hydroxylated monoclinic HfO2(-111), with 2.3 terminal OH and 2.3 bridging OH per nm², I atom (bonded to C, and to Hf of the surface) of intact adsorbed EtI, coverage 0.76 per nm² | r2SCAN on r2SCAN+rVV10 geometries | atoms-in-molecules (AIM) charge on I in the ground state -0.02 e | net Bader charge of the core-ionized iodine atom, core-hole charge included 0.44 e | adsorbate Bader electron gain in the core-hole state (overstates charge transfer) 0.16
low-density amorphous InGaZnO4 (5.53 g/cm³), O atom (bonded to 2 In and 1 Ga; 2.87 Å from the defect) at interstitial H (charge -1; as a hydroxyl; nearest metals Ga at 2.6 Å, Ga at 2.7 Å, Zn at 2.8 Å, In at 2.9 Å and In at 3.0 Å) | r2SCAN (remark: not checked against measurements; a learned potential made the glass; metals trap two of the electrons, and in HSE06 such forms are almost never as stable as charge +1; includes a lasting rearrangement of the glass; without the cell's charged background, about 0.2 eV higher per unit of positive charge; with the core hole its sign may differ) | O 1s binding energy shift in the initial-state approximation, relative to the O mean in the pristine film -0.44 eV | initial-state O 1s core-level binding energy shift relative to the same atom in the defect-free structure -0.41 eV
amorphous SiO2 surface bearing 4.1 OH per square nanometer, etch step (*O)2SiF2 + H2(g) → (*O)SiHF2 + *OH (H2 breaking the Si-O back bond; once the site has reacted with 1 HF), Si site with initial bond lengths Si-F 1.57, 1.58 Å and Si-O 1.60, 1.61 Å, breaking the 1.61 Å bond, 1.45 nm² cell | rev-vdW-DF2//r2SCAN+rVV10 (remark: not checked against measurements; one patch of a glass that a learned potential made; one site of one small amorphous model; the surface is metastable, as it has a lower form) | energy of adsorption before reaction (negative = favourable) -0.04 eV | energy of reaction (infinitely separated reactants to product) 0.70 eV | reaction energy from separated reactants to product at the most favorable site found 0.60 eV
clean Ru(0001), reaction Ru(chd)(CO)3 → Ru(chd)(CO)3* (between the inhibitors; Ru(chd)(CO)3 = tricarbonyl(1,3-cyclohexadiene)ruthenium) at a full inhibitor layer of trimethoxy(propyl)silane (bound by Si(nPr)(OMe)3 → SiC6H15O3* + ½ H2; 1.9 per nm²), 1.57 nm² supercell | optB88-vdW//r2SCAN+rVV10 (remark: not checked against measurements; the inhibitors move aside, over an unknown barrier) | reaction energy from the separated reactants to the adsorbed products -1.56 eV
Si(100)(2×1)-Cl, one Cl atop each dimer atom, etch step (*Si)SiCl3 + HCl(g) → *SiH + SiCl4(g) (HCl breaking the last Si-Si back bond; once the site has reacted with 2 Cl2; Ge in place of one of the site's Si neighbours), 1.18 nm² surface cell | r2SCAN+rVV10 (remark: includes the strain of a crowded layer; other bonds change too; the saddle covers only a later part of the step) | r(Si-Cl) at the TS, bond formed 2.77 Å | r(Si-H) at the TS, bond formed 1.78 Å | Cl-H separation at the saddle point (bond broken in the reaction) 1.58 Å | r‡(Si-Si), bond cleaved in the reaction 5.14 Å | lower limit of the imaginary vibrational frequency at the transition state 548 cm-1
N at the Σ3 (112)[1-10] coherent twin boundary in bcc Mo, interstitial, 8.22 solute atoms/nm² | r2SCAN | nearest-neighbour N–Mo spacing (minimum) 2.06 Å | QTAIM (Bader) atomic charge of the N solute -1.53 e | dilation normal to the GB plane relative to the clean GB 0.45 Å
interstitial F at the coincidence interface of Al3Sc(111) with Ta-terminated WC-type TaN(0001), one solute atom per 0.87 nm², matched at 1:4 surface cells, rotated by 0°, TaN strained by -1.6% and -1.6% | r2SCAN (remark: this method missed its lab check; an idealized interface, with no sites tried inside the TaN; the host has moments that may be an artifact; the conductor would break within itself first) | free-surface minus interface segregation energy per solute atom (Rice-Wang, negative = embrittling), with the solute on the TaN fracture surface -2.77 eV | shift in the work of separation per unit interface area due to segregation, for cleavage leaving the solute on TaN -0.51 J m-2
zinc-blende silicon carbide, substitutional Sc impurity at the C site, relaxed off-site Sc, interstitial–vacancy-like configuration, defect charge +3 | HSE06 (partly with r2SCAN force constants) + T-matrix (remark: not checked against measurements; the defect's scattering is probably a little low; a weak resonance can come from the cell's size; from a small supercell, whose images affect the defect strongly; rough, as an atom is too loosely held to be harmonic) | resonant frequency of phonon–defect scattering 1.3 THz